First-principles data

According to AM05, Ca₃Sn₂O₇ (Cmmm, orthorhombic) has a hole mass (harmonic mean over directions) of 1.072 m_e.

According to PBEsol, Zr4SiGe3Te2Se2 (Fmm2) has a bulk modulus of 97 GPa.

At the LDA level, MgCdZn₂S₃Se (Cm, monoclinic) shows a bulk modulus of 71 GPa.

At the HSE06 level, Ir₂SbAsSe₂ (P2₁, monoclinic) shows a calculated band gap of 1.75 eV.